DFT results

crystal, space group, method, theoretical G₀W₀ quasiparticle gap (excitonic effects neglected) [eV]
tetragonal SrO2, I4/mmm, "G0W0@r²SCAN, before the exciton", 5.92